First-principles data

When K₂B₂S₇ (C2/c, #15) is calculated with r2SCAN meta-GGA, the average Bader volume of K is 21.8 Å3, the average Bader volume of B is 3.5 Å3 and the average Bader volume of S is 28.6 Å3.
When GaLi₃SiO₅ (Pna2₁, #33) is calculated with r2SCAN meta-GGA, the average Bader volume of Li is 3.0 Å3, the average Bader volume of Ga is 8.5 Å3, the average Bader volume of Si is 2.8 Å3 and the average Bader volume of O is 16.2 Å3.
When Fe3N2 (Pbcm) is calculated with r2SCAN meta-GGA, the average Bader volume of Fe is 10.3 Å3 and the average Bader volume of N is 11.0 Å3.
When Zn₄Au₈Sr (I4/mmm, #139) is calculated with r2SCAN meta-GGA, the average Bader volume of Sr is 16.9 Å3, the average Bader volume of Au is 20.8 Å3 and the average Bader volume of Zn is 11.9 Å3.
When Al₄Ag₄Ca₃ (I4̄3m, #217) is calculated with r2SCAN meta-GGA, the average Bader volume of Ca is 16.2 Å3, the average Bader volume of Ag is 36.3 Å3 and the average Bader volume of Al is 13.7 Å3.
We ran r2SCAN meta-GGA on AlGa₉Zn₂ (P4/mmm, #123) and found that its average Bader volume of Zn is 16.4 Å3, its average Bader volume of Ga is 18.0 Å3 and its average Bader volume of Al is 14.8 Å3.
We ran r2SCAN meta-GGA on Ni₂Y₅ (C2/c, #15) and found that its average Bader volume of Y is 22.2 Å3 and its average Bader volume of Ni is 34.4 Å3.
When NaFrH₂ (P4/nmm, #129) is calculated with r2SCAN meta-GGA, the average Bader volume of Fr is 45.6 Å3, the average Bader volume of Na is 10.2 Å3 and the average Bader volume of H is 18.9 Å3.
We ran r2SCAN+rVV10 on Cs2PaI5F (I4mm) and found that its average Bader volume of Cs is 42.6 Å3, its average Bader volume of Pa is 21.4 Å3, its average Bader volume of I is 52.8 Å3 and its average Bader volume of F is 20.5 Å3.
We ran r2SCAN meta-GGA on Cu₆La₂P₃ (P6̄2m, #189) and found that its average Bader volume of La is 20.5 Å3, its average Bader volume of Cu is 13.5 Å3 and its average Bader volume of P is 19.5 Å3.
When La12RhIr6 (R-3) is calculated with r2SCAN meta-GGA, the average Bader volume of La is 26.6 Å3, the average Bader volume of Rh is 33.8 Å3 and the average Bader volume of Ir is 37.9 Å3.
We ran r2SCAN meta-GGA on PuCe₂Sr₃N₆ (C2/m, #12) and found that its average Bader volume of Sr is 17.5 Å3, its average Bader volume of Ce is 17.1 Å3, its average Bader volume of Pu is 17.3 Å3 and its average Bader volume of N is 16.5 Å3.
When Ti₂CaF₁₀ (C2, #5) is calculated with r2SCAN meta-GGA, the average Bader volume of Ca is 11.8 Å3, the average Bader volume of Ti is 6.6 Å3 and the average Bader volume of F is 16.7 Å3.
When PdGeTe (Pca2₁, #29) is calculated with r2SCAN meta-GGA, the average Bader volume of Pd is 19.0 Å3, the average Bader volume of Ge is 17.9 Å3 and the average Bader volume of Te is 26.6 Å3.
When Al₉IrSr (P6₃/mmc, #194) is calculated with r2SCAN meta-GGA, the average Bader volume of Sr is 19.6 Å3, the average Bader volume of Ir is 40.4 Å3 and the average Bader volume of Al is 16.0 Å3.
When Sr4Au9Ga13 (P-6m2) is calculated with r2SCAN meta-GGA, the average Bader volume of Sr is 18.8 Å3, the average Bader volume of Au is 26.1 Å3 and the average Bader volume of Ga is 16.8 Å3.
When RhAg₂CaF₈ (P2/m, #10) is calculated with r2SCAN meta-GGA, the average Bader volume of Ag is 17.5 Å3, the average Bader volume of Ca is 12.2 Å3, the average Bader volume of Rh is 11.7 Å3 and the average Bader volume of F is 13.5 Å3.
We ran r2SCAN meta-GGA on Co2RhPt3 (Cmmm) and found that its average Bader volume of Co is 10.0 Å3, its average Bader volume of Rh is 13.9 Å3 and its average Bader volume of Pt is 16.4 Å3.
We ran r2SCAN meta-GGA on Zn₄Au₃Mg (Immm, #71) and found that its average Bader volume of Mg is 5.5 Å3, its average Bader volume of Au is 22.9 Å3 and its average Bader volume of Zn is 13.0 Å3.
When IrMg₁₃ (C2/m, #12) is calculated with r2SCAN meta-GGA, the average Bader volume of Mg is 15.7 Å3 and the average Bader volume of Ir is 82.0 Å3.
We ran r2SCAN meta-GGA on Ni3Pt3Sn2 (Pmmm) and found that its average Bader volume of Ni is 11.5 Å3, its average Bader volume of Pt is 17.9 Å3 and its average Bader volume of Sn is 14.2 Å3.
We ran r2SCAN+rVV10 on SnInSb (P3m1, #156) and found that its average Bader volume of In is 25.8 Å3, its average Bader volume of Sn is 28.0 Å3 and its average Bader volume of Sb is 32.5 Å3.
When AgLa₇ (Fm3̄m, #225) is calculated with r2SCAN meta-GGA, the average Bader volume of La is 33.1 Å3 and the average Bader volume of Ag is 36.6 Å3.
We ran r2SCAN meta-GGA on AuNiTa (Imm2, #44) and found that its average Bader volume of Ta is 13.5 Å3, its average Bader volume of Ni is 12.6 Å3 and its average Bader volume of Au is 18.9 Å3.